First-principles data

α-cristobalite SiO2(101) with 4.9 single silanols per nm², band of the C-C stretch of CH2 bonded to two C (mixed with the rock of CH2 bonded to two C; the 2nd highest in wavenumber of 4 such; one mode per cell) at the reacting site after the step O-H* + Ir(EtCp)(cod) → O-Ir(cod)* + EtCpH (cod = 1,5-cyclooctadiene), 1.6 nm² cell; r2SCAN+rVV10 (remark: such values missed their lab check in r2SCAN+rVV10; the product may have lower forms); ω_harm 1017 1/cm